r2SCAN meta-GGA run on Mg4InGa2 (P1) finished: states at the Fermi level = 0.32 per eV per atom
r2SCAN meta-GGA run on Cu1 O1 Ti3 (Cmcm, no. 63) finished: reflectance (450 nm) = 52 %, reflectance (550 nm) = 53 %, reflectance (633 nm) = 57 %, reflectance (650 nm) = 57 %
r2SCAN meta-GGA run on F1 O6 Rb1 Te3 (R-3, no. 148) finished: computed least direct gap = 3.69 eV, computed band gap with spin-orbit coupling = 3.64 eV
r2SCAN meta-GGA run on BaCe2NpN5 (Immm) finished: net magnetic moment = 0.00 μB per atom